compound  system  method  remark  result
bare copper(111)  reaction Ru(tmm)(CO)3 → Ru(CO)3* + tmm* (Ru(tmm)(CO)3 = tricarbonyl(trimethylenemethane)ruthenium) at a full inhibitor layer of p-toluidine (bound by toluidine → C7H8N* + ½ H2; 4.0 per nm²), less one molecule per cell,, 1.48 nm² supercell, gas pressure 10 Pa  transition-state theory on optB88-vdW//r²SCAN+rVV10  not checked against measurements; from a constrained structure, not a true saddle; the inhibitors move aside, over an unknown barrier; the top may be a constrained point on the way into the layer; with estimated vibrations  log10 of the surface reaction rate constant relative to the adsorbed state, k in s⁻¹, T = 250 °C 3.5
amorphous HfO2 with 6.7 OH per nm²  reaction O-H* + Hf(NMe2)4 → O-Hf(NMe2)3* + HNMe2 (Hf(NMe2)4 = tetrakis(dimethylamido)hafnium) at a full inhibitor layer of 1-octanethiol (bound by OctSH + OH* → C8H17S* + H2O; 4.2 per nm²), less one molecule per cell,, 1.19 nm² cell, gas at 10 Pa  transition-state theory on HSE06-D3(BJ)//r²SCAN+rVV10  not checked against measurements; an unconfirmed saddle; one patch of a glass that a learned potential made; with estimated vibrations  log10 of the surface reaction rate constant relative to the adsorbed state, k in s⁻¹, T = 250 °C -7.9
bare tungsten(110)  reaction MoCl5 → MoCl4* + Cl* at a full inhibitor layer of C6H6 (bound by C6H6 → C6H5* + ½ H2; 2.7 per nm²), 1.48 nm² supercell, gas pressure 10 Pa  transition-state theory on rev-vdW-DF2//r²SCAN+rVV10  not checked against measurements; each molecule is taken to wait as the bound ion; from a constrained structure, not a true saddle; the adsorbed precursor is ionized, so this holds only at about one per cell; the inhibitors move aside, over an unknown barrier; the rate leaves out the wait in a deeper state, so may be far too fast; the top may be a constrained point on the way into the layer; the top may be too high; with estimated vibrations  log10 of the surface reaction rate constant relative to the adsorbed state, k in s⁻¹, T = 400 °C 2.0; log₁₀ of the forward reaction rate per surface site (s⁻¹) at 400 °C, back reaction ignored -1.0
bare TiN(100)  reaction NiCp2 → Ni(C5H5)* + C5H5* (NiCp2 = bis(cyclopentadienyl)nickel) at a full inhibitor layer of aniline (bound by aniline → C6H6N* + ½ H2; 4.5 per nm²), 1.78 nm² cell, gas at 10 Pa  transition-state theory on rev-vdW-DF2//r²SCAN+rVV10  not checked against measurements; from a constrained structure, not a true saddle; its electronic state is in doubt; with estimated vibrations  log10 of the surface reaction rate constant relative to the adsorbed state, k in s⁻¹, T = 250 °C -63.2
bare ruthenium(0001)  reaction [C5H14NSi]* + Ru(EtCp)2 → EtCp* + [C5H14NSi]Ru(EtCp)* (Ru(EtCp)2 = bis(ethylcyclopentadienyl)ruthenium) at a full inhibitor layer of (dimethylamino)trimethylsilane (bound by SiMe3(NMe2) → SiC5H14N* + ½ H2; 1.9 per nm²), 1.57 nm² supercell, gas pressure 10 Pa  transition-state theory on r²SCAN+rVV10  not checked against measurements; from a constrained structure, not a true saddle; with estimated vibrations  log10 of the surface reaction rate constant relative to the adsorbed state, k in s⁻¹, T = 250 °C -32.6
wz-CoO(0001) with 5.7 bridging OH nm⁻², as a model of the native oxide on cobalt  reaction Ru(tmm)(CO)3 → Ru(tmm)(CO)2* + CO (Ru(tmm)(CO)3 = tricarbonyl(trimethylenemethane)ruthenium) at a full inhibitor layer of butanethiol (bound by BuSH + OH* → C4H9S* + H2O; 5.7 per nm²), 1.40 nm² supercell, gas pressure 10 Pa  transition-state theory on HSE06-D3(BJ)//r²SCAN+rVV10  not checked against measurements; a structure isn't fully relaxed; from a constrained structure, not a true saddle; with estimated vibrations  log10 of the surface reaction rate constant relative to the adsorbed state, k in s⁻¹, T = 250 °C -72.7
amorphous Al2O3 with 7.2 OH per nm²  reaction Si3H8 → SiH(SiH3)2* + H* (with one of the surface's OH pulled off it and onto the Si in the product's settled form, so that the unit has no bond to the surface), 1.11 nm² cell, gas at 10 Pa  transition-state theory on HSE06-D3(BJ)//r²SCAN+rVV10  r2SCAN+rVV10 missed its lab check on sticking probabilities; a higher saddle may lie on the way; includes a surface proton's move; one patch of a glass that a learned potential made; the slab has a lower form; with estimated vibrations  log10 of the surface reaction rate constant relative to the adsorbed state, k in s⁻¹, T = 250 °C -3.2
dried amorphous SiO2, with strained, exposed Si and 1.4 free OH per nm²  reaction [C6H5N]H* + Ru(EtCp)2 → [C6H5N]Ru(EtCp)* + EtCpH (Ru(EtCp)2 = bis(ethylcyclopentadienyl)ruthenium) at a full inhibitor layer of aniline (bound by aniline → C6H6N* + H*; 1.4 per nm²), less one molecule per cell,, 1.45 nm² cell, gas at 10 Pa  transition-state theory on optB88-vdW//r²SCAN+rVV10  not checked against measurements; crowded by its periodic images; one patch of a glass that a learned potential made; the slab has a lower form; with estimated vibrations  log10 of the surface reaction rate constant relative to the adsorbed state, k in s⁻¹, T = 250 °C -17.0